[r2SCAN+rVV10] In3GaSb4 in #215: mean atomic volume = 33.0 Å^3/atom
[HSE06] BeAl2SiN4 in #82: mean atomic volume = 9.3 Å^3/atom
[r2SCAN+rVV10] TmZr2Pt2AgSn3 in #156: mean atomic volume = 22.2 Å^3/atom
[r²SCAN] CoMn3N4 in #65: mean atomic volume = 8.8 Å^3/atom
[r²SCAN] Gd2Mn2O7 in #227: mean atomic volume = 11.3 Å^3/atom
[r2SCAN+rVV10] CsAlTe2 in C2/c: mean atomic volume = 39.1 Å^3/atom
[r²SCAN] SrTa2Si4O14 in #4: mean atomic volume = 14.2 Å^3/atom
[r²SCAN] Tb2PS in #166: mean atomic volume = 22.2 Å^3/atom